Simulation summary

At the HSE06 level, a nearest-neighbor Sc(Si)–C(i) pair in 4H-SiC (4H polytype, charge 0, spin 1/2, on the quasi-cubic site of Si, about Cs symmetry, nucleus: C with 4 Si at 1.86 to 1.91 Å, 3.49 Å from the atom with the most spin) shows a principal ¹³C hyperfine value (smallest in size) of 5.41 MHz, a principal ¹³C hyperfine value (middle in size) of 5.63 MHz, a principal ¹³C hyperfine value (largest in size) of 10.9 MHz and a core-polarization part of the isotropic ¹³C hyperfine coupling of -1.49 MHz.